First-principles data

Calculations on Li2CuBr2Cl in Cmc21 with r2SCAN meta-GGA yield an average Bader volume of Li of 3.8 Å³, an average Bader volume of Cu of 15.8 Å³, an average Bader volume of Br of 40.8 Å³ and an average Bader volume of Cl of 31.4 Å³.
Calculations on the cesium rubidium copper antimonide Cs3Rb2CuSb2 in R-3m with r2SCAN+rVV10 yield an average Bader volume of Cs of 40.0 Å³, an average Bader volume of Rb of 33.3 Å³, an average Bader volume of Cu of 28.8 Å³ and an average Bader volume of Sb of 59.7 Å³.
With r2SCAN meta-GGA, we obtain for VGeAs in P4/nmm an average Bader volume of V of 10.2 Å³, an average Bader volume of Ge of 15.8 Å³ and an average Bader volume of As of 19.6 Å³.
With r2SCAN+rVV10, we obtain for C14H10Br2HgN4S2 in C2/c an average Bader volume of Hg of 23.9 Å³, an average Bader volume of C of 10.6 Å³, an average Bader volume of N of 14.5 Å³, an average Bader volume of H of 6.3 Å³, an average Bader volume of S of 25.2 Å³ and an average Bader volume of Br of 41.2 Å³.